Computed values

Calculations on PdNiPt8La2 (P-6m2, No. 187) with DFT (PBEsol) yield a density of electronic states g(E) within roughly 0.4 eV on either side of the Fermi level of 0.730 states/eV per atom, a G_VRH of 80.71 GPa, a Hill Young's modulus EH of 212.9 GPa, a maximum phonon frequency at Γ (simulation cell) of 273.7 cm⁻¹, a mixing energy relative to LaPt4Ni and LaPt4Pd in the P6/mmm structure of 15.63 meV per atom and a VRH Poisson's ratio of 0.319. With DFT (r2SCAN), we obtain for TiZr2HfN4 (P-6m2, No. 187) a density of electronic states g(E) within roughly 0.4 eV on either side of the Fermi level of 0.286 states/eV per atom.